DFT-PBEsol predicts that the band of the twist of CH2 bonded to two C (mixed with the twist of CH2 bonded to C and Si; one mode per cell) at the reacting site before the step O-H* + O-Si(nPr)Cl2* → (O)2Si(nPr)Cl* + HCl (earlier: Si(nPr)Cl3 binds at O-H and loses Cl as HCl) on a-SiO₂ with 4.1 surface OH sites per nm² (supercell cross-section 1.5 nm²) (remark: such values missed their lab check in r2SCAN+rVV10; one small patch, and a learned potential made the glass) has a harmonic wavenumber of 1271 cm-1.